First-principles data

Q: What does HSE06 give for CaInLa2S (P4/mmm)?
A: The wavenumber of the lowest-lying optical phonon at the Brillouin zone centre (negative if imaginary) is 45.22 cm^-1.

Q: What does PBEsol give for Cl6CsSrTl (P312)?
A: The wavenumber of the lowest-lying optical phonon at the Brillouin zone centre (negative if imaginary) is 15.83 cm^-1, the mean clamped-ion dielectric constant is 2.717, the directionally averaged long-wavelength refractive index is 1.648 and the birefringence Δn (ne − no) is -0.084.

Q: What does r2SCAN give for AsAuKRb (P2_1/m) (with the lattice vectors of RbKAgAs)?
A: The wavenumber of the lowest-lying optical phonon at the Brillouin zone centre (negative if imaginary) is 43.86 cm^-1.

Task: estimate the PET-OMat-S+D3(BJ) (machine-learned potential) result for AsAu2InS4 (P1).
Answer: wavenumber of the lowest-lying optical phonon at the Brillouin zone centre (negative if imaginary) 34.92 cm^-1

Task: estimate the PET-MAD-S 1.6 (machine-learned potential) result for Ag2AlPd2 (I4/mmm).
Answer: wavenumber of the lowest-lying optical phonon at the Brillouin zone centre (negative if imaginary) 82.79 cm^-1

Q: What does r2SCAN give for Ba2O (P4/nmm)?
A: The wavenumber of the lowest-lying optical phonon at the Brillouin zone centre (negative if imaginary) is 47.60 cm^-1.

Q: What does r2SCAN give for Cd4HgSeTe4 (I-4) (+2.4% uniaxial strain along [110])?
A: The wavenumber of the lowest-lying optical phonon at the Brillouin zone centre (negative if imaginary) is 31.62 cm^-1.

Q: What does HSE06 give for Ga2YZn2 (I4/mmm) (under 1.5 GPa)?
A: The wavenumber of the lowest-lying optical phonon at the Brillouin zone centre (negative if imaginary) is 84.53 cm^-1.